{"compound": "(131)-oriented Y2GeAs surface", "space_group": "No. 63", "method": "r2SCAN meta-GGA", "surface formation energy [J m-2]": 1.05}
{"compound": "CaAl2Se4", "space_group": "No. 66", "method": "HSE06 hybrid DFT", "calculated smallest direct gap [eV]": 3.99}
{"compound": "(301)-oriented Rb8Na16TaSb7Se32 surface", "space_group": "No. 121", "method": "r2SCAN meta-GGA", "remark": "perhaps lowered by a distortion", "surface formation energy [J m-2]": 0.30}
{"compound": "Bi7Ta3O18", "space_group": "No. 1", "system": "Ti-for-Bi substitution", "method": "the study of a defect in HSE06 (with r2SCAN's lattice and size correction)", "HSE06 donor charge transition level below the conduction band minimum [eV]": 0.97, "defect acceptor charge transition level (CTL) relative to E_V from the HSE06 hybrid functional [eV]": 3.30, "deepest defect level from the nearest band edge (HSE06) [eV]": 0.97}
{"compound": "LaMg9Pd3", "space_group": "No. 12", "method": "r2SCAN meta-GGA", "E_form [eV atom⁻¹]": -0.39}
{"compound": "Zr2Si3", "space_group": "No. 69", "method": "r2SCAN meta-GGA", "mean energy for a set of vacant lattice sites [eV]": 1.68}
{"compound": "Sb2Se2S", "space_group": "No. 166", "system": "orbitals: S Sb Se", "method": "r2SCAN+D4", "relative Se-p weight at the conduction band edge of the isolated layer [%]": 11}
{"compound": "In2AsP", "space_group": "No. 115", "method": "the study of doping limits (r2SCAN+rVV10, against HSE06's band edges)", "n-type doping limit below the conduction band minimum [eV]": -1.05, "p-type doping limit relative to the valence band maximum [eV]": -0.52}
{"compound": "TiCr2", "space_group": "No. 227", "system": "dilute Mg impurity", "method": "r2SCAN meta-GGA", "Mg solution enthalpy [eV]": 2.10, "enthalpy of solution of Mg at saturation [eV]": 2.10, "Mg solute misfit volume ΔV [Å^3]": 1.3}
{"compound": "rhodium monosilicide (RhSi)", "space_group": "No. 14", "system": "(100) surface", "method": "r2SCAN meta-GGA", "surface formation energy [J m-2]": 1.66}
{"compound": "KZnAs", "space_group": "No. 194", "system": "temperature: 300, doping: 20", "method": "a constant relaxation time in r2SCAN with spin-orbit coupling", "Seebeck coefficient at 300 K and an electron concentration of 10²⁰ cm⁻³ in the constant relaxation time approximation [μV K⁻¹]": -28, "thermopower at 300 K for hole doping of 10²⁰ cm⁻³ within the constant scattering time approximation [μV K⁻¹]": 96}
{"compound": "(11-2)-oriented Sc5ZrN4 surface", "space_group": "No. 12", "method": "r2SCAN+rVV10", "E_vac − E_F [eV]": 2.70}
{"compound": "Th2Ge3", "space_group": "No. 71", "method": "r2SCAN meta-GGA", "ρ_calc [g/cm3]": 9.32, "energy relative to competing phases [meV atom⁻¹]": 51, "energy of cohesion [eV atom⁻¹]": 5.41, "electronic DOS g(E_F) [per eV per atom]": 0.25}
{"compound": "Sr5Al9", "space_group": "No. 166", "method": "r2SCAN meta-GGA", "compression modulus [GPa]": 46}
{"compound": "Zn2SnSiAs4", "space_group": "No. 82", "system": "Se-for-As substitution", "method": "the study of a defect in HSE06 (with r2SCAN's lattice and size correction)", "deepest defect level from the nearest band edge (HSE06) [eV]": 0.01, "HSE06 selenium donor ionization energy [eV]": 0.01}
{"compound": "MgSbF5", "space_group": "No. 62", "method": "HSE06 hybrid DFT", "calculated smallest direct gap [eV]": 5.99, "ρ_calc [g/cm3]": 3.81, "energy relative to competing phases [meV atom⁻¹]": 72}
{"compound": "BaAgPb4", "space_group": "No. 63", "method": "r2SCAN meta-GGA", "ρ_calc [g/cm3]": 9.61, "energy relative to competing phases [meV atom⁻¹]": 35, "energy of cohesion [eV atom⁻¹]": 2.98, "electronic DOS g(E_F) [per eV per atom]": 0.47}
{"compound": "HfNbN3", "space_group": "No. 62", "method": "HSE06 hybrid DFT", "E_form [eV atom⁻¹]": -1.26}
{"compound": "(100)-oriented Nb6RhPd surface", "space_group": "No. 200", "method": "r2SCAN meta-GGA", "surface formation energy [J m-2]": 2.54}
{"compound": "Mg6VO8", "space_group": "No. 225", "method": "r2SCAN meta-GGA", "compression modulus [GPa]": 150}
{"compound": "LuTiO3Br", "space_group": "No. 12", "method": "HSE06 hybrid DFT", "calculated band gap [eV]": 4.24}
{"compound": "KCo(C2H8N2)(CO3)2·H2O", "space_group": "No. 13", "method": "r2SCAN+U+rVV10", "barrier height for layer gliding [meV Å⁻²]": 20.88, "barrier height for layer gliding (at the higher-barrier gap where there are two) [meV Å⁻²]": 20.88}
{"compound": "indium(II) sulfide (InS)", "space_group": "No. 194", "measured": "InS (β, orthorhombic): smallest direct gap = 2.58 eV", "method": "HSE06 hybrid DFT", "calculated smallest direct gap [eV]": 1.63}
{"compound": "ε-FeSi", "space_group": "P213", "measured": "formation enthalpy = -78.5 kJ/mol (298 K)", "method": "r2SCAN+rVV10", "E_form [eV atom⁻¹]": -0.30}